Calculated properties

Substitutional Hg on the Au site in AuCsNH3 [C2/c, #15] (1 out of 8) was studied in hybrid DFT (HSE06) (remark: doubtful), where its computed widest band gap in the vicinity of the Fermi level equals 0.529 eV, its net spin magnetic moment per cell equals 0.499 μ_B and its maximum atom-resolved spin moment equals 0.029 μ_B. Substitutional O on the N site (next to 5 Ti and 1 V) in VTi5C3N3 [Pm, #6] (1 out of 6) was studied in DFT (r2SCAN), where its cell length a equals 4.255 Å, its unit cell dimension b equals 4.244 Å, its cell parameter along the c axis equals 6.756 Å, its doped-site bond distance d_avg, averaged over the 6 nearest neighbours equals 2.216 Å and its relative change in mean atomic volume equals 0.341 %. Within N12-SX, the (11-20) Sn3SeTe2 surface [P-3m1, #164] (thickness t = 8.7 Å) is found to have a valence band maximum below the vacuum level of 4.63 eV. Within HLE16, Ge4SeTeS2 [Pm, #6] is found to have a 193 nm refractive index of 1.197 and a 193 nm extinction coefficient of 1.935. Within HISS, substitutional Ba on the La site in Al4Sc5La [P4/mmm, #123] (1 out of 4) is found to have a density of states within about 0.4 eV of the Fermi energy of 0.448 states/eV per atom. The neutral H interstitial in Sn2Mo [I4/mcm, #140] (supercell size: 24 atoms) was studied in DFT (PBEsol), where its density of states within about 0.4 eV of the Fermi energy equals 0.458 states/eV per atom. Substitutional Ga on the Al site (site 1 of 2) in Al3Mg2B10 [P6/mmm, #191] (with 8.33% gallium) was studied in DFT (r2SCAN), where its cell length a equals 3.025 Å, its cell parameter along the c axis equals 16.72 Å, its doped-site bond distance d_avg, averaged over the 12 nearest neighbours equals 2.370 Å and its relative change in mean atomic volume equals 0.481 %. Within DFT (PBEsol), AlWN2 [P3m1, #156] (remark: without LO-TO splitting) is found to have a top zone-centre optical mode of 821 cm⁻¹. Substitutional Cr on the Sc site in InScMgS4 [Imma, #74] (1 out of 4) was studied in hybrid DFT (HSE06), where its cell length a equals 7.471 Å, its unit cell dimension b equals 7.525 Å, its cell parameter along the c axis equals 10.65 Å, its doped-site bond distance d_avg, averaged over the 6 nearest neighbours equals 2.453 Å and its relative change in mean atomic volume equals -1.778 %. Within PET-OMAD-S (machine-learned potential), Se substituting for As in InGa5P4As2 [C222] (1 in 4) is found to have a substitution energy E_sub of -0.31 eV. Within PBEsol+D3, substitutional Sn on the P site (next to 1 B) in Ga2B3P5 [Imm2, #44] (1 out of 15) (remark: doubtful: it includes the strain energy of another functional's geometry) is found to have a substitution energy E_sub of 2.09 eV. Li2IrI6 [P-31m] was studied in r2SCAN+D3(BJ), where its elastic stiffness constant C11 equals 34.29 GPa, its elastic stiffness constant C12 equals 15.81 GPa, its elastic stiffness constant C13 equals 7.35 GPa, its elastic stiffness constant C33 equals 25.56 GPa and its elastic stiffness constant C44 equals 0.82 GPa. Substitutional Au on the Cu site (5-fold site) in Zn4Cu3PdLa2 [P-4m2, #115] (1 out of 12) was studied in DFT (PBEsol), where its substitution energy E_sub equals -0.98 eV. Within HISS, the (10-10) surface of Sc3Ir2In3 [P-62m] (12.8 Å film) is found to have a work function Φ of 3.61 eV. The neutral O interstitial in SnAuSb2 [I-42d, #122] (supercell size: 32 atoms) was studied in DFT (r2SCAN), where its largest host-atom relaxation distance equals 0.493 Å. Substitutional Ge on the Ga site (site 1 of 3) in Ga3MgCa4 [P4/mmm, #123] (1 out of 12) was studied in DFT-LDA (remark: doubtful: it includes the strain energy of another functional's geometry), where its substitution energy E_sub equals -0.30 eV. Substitutional As on the S site in CuAg2SbS4 [I-42m, #121] (1 out of 16) was studied in hybrid DFT (HSE06), where its density of states within about 0.4 eV of the Fermi energy equals 0.112 states/eV per atom. Within DFT (PBEsol), the (110) NbTaTi2C4 surface [P4mm, #99] (thickness t = 4.4 Å) is found to have a work function Φ of 3.58 eV. Within hybrid DFT (HSE06), the (0001) SnPd2Se3 surface [P-3m1, #164] (thickness t = 5.0 Å) is found to have a work function Φ of 4.13 eV. AlVNb2O8 [Cm] was studied in MVS, where its maximum atom-resolved spin moment equals 1.715 μ_B. Substitutional Ca on the Mg site in In3TiMg2S8 [R-3m, #166] (1 out of 4) was studied in DFT (r2SCAN) (remark: doubtful: it includes the strain energy of another functional's geometry), where its substitution energy E_sub equals -0.61 eV. Neutral interstitial Fe in Fe2La2GeSi [P4mm, #99] (supercell size: 24 atoms) was studied in MS-B86bl, where its density of states within about 0.4 eV of the Fermi energy equals 0.788 states/eV per atom. Within PBEsol+SOC, the (110) Al2Au2U surface [Cmme, #67] (thickness t = 4.3 Å) (remark: not the ground state) is found to have a net spin moment of 0.53 μB per atom. Within DFT (PBEsol), substitutional Sn on the Ga site in GaNiTa [P31m, #157] (1 out of 9) is found to have a substitution energy E_sub of 1.06 eV.